Simulation summary

Q: What does ωB97X-D3(BJ) give for the gas-phase protolysis Ni(CH2CHCH2)Cp + N2H4 → Ni(NH2NH)Cp + CH3CHCH2?
A: The Ni-N distance (new bond in the first product) is 1.85 Å, the Ni-N Mayer bond order (new bond in the first product) is 1.48, the Hirshfeld charge on the Ni in the first product is 0.10 e, the H-C distance (new bond in the second product) is 1.10 Å and the H-C Mayer bond order (new bond in the second product) is 0.96.